Simulation summary

Cu5Zn6 in No. 71; DFT (r2SCAN); heat of formation -0.08 eV/atom
La2BiCuS5 in Pnma; DFT (r2SCAN); heat of formation -1.59 eV/atom
Mg4Pt5Sc in No. 123; DFT (r2SCAN); heat of formation -0.99 eV/atom
As2SiTi3Zr3 in No. 189; DFT (r2SCAN); heat of formation -1.05 eV/atom
Cu4Pd7Pt in No. 2; DFT (r2SCAN); heat of formation -0.07 eV/atom
AlCa2O6Rh in No. 14; DFT (r2SCAN); heat of formation -2.44 eV/atom
NiPd3Ti3 in No. 12; DFT (r2SCAN); heat of formation -0.47 eV/atom
Ca2Cd3O5 in No. 12; DFT (r2SCAN); heat of formation -2.06 eV/atom